hydroxylated α-Al2O3(0001), with 15.3 bridging OH per nm², ordered monolayer of the aminosilane C10H17NSi (O-H* + R-SiMe2(NMe2) → O-SiMe2R* + HNMe2, R = phenyl) by rev-vdW-DF2 (remark: this kind of calculation missed its lab check; at one density or more, includes a rearrangement of the surface) → grafting density giving the lowest per-molecule energy (of 2.04, 2.56 and 3.41) 2.04 molecules/nm²